With MACE-MPA-0 (machine-learned potential), we obtain for the Fe-Co-Ni-Pd compound Fe3Co6Ni4Pd2 (space group Cm) (remark: doubtful) an energy of mixing ΔE_mix (reference states: FeCo2Ni2 and FeCo2Pd2, both in space group R3m) of 6.552 meV/atom.